We ran DFT (LDA) on HfSiO₄ [Cmmm, orthorhombic] and found that its mean electron effective mass is 0.53 electron masses. We ran PW91 on PbBi₂SnO₆ [R3, rhombohedral] (remark: doubtful) and found that its mean electron effective mass is 0.80 electron masses. When Mg₂ZnO₃ [P3̄m1, trigonal] (+2.4% isotropic strain within the (0001) plane) is calculated with DFT (LDA), the mean electron effective mass is 0.31 electron masses. We ran DFT-r2SCAN on BaSnZr₂O₆ [Pmm2, orthorhombic] (+0.5% isotropic strain within the (001) plane) and found that its mean electron effective mass is 0.87 electron masses.